DFT results

PBEsol run on hexagonal Zr4SnB2N2 (P63mc) finished: density = 7.33 g/cm³, energy above competing phases = 10 meV/atom, states at Fermi level = 0.23 per eV per atom
r2SCAN run on rhombohedral LaOF finished: shear modulus = 54 GPa, Young's modulus = 140 GPa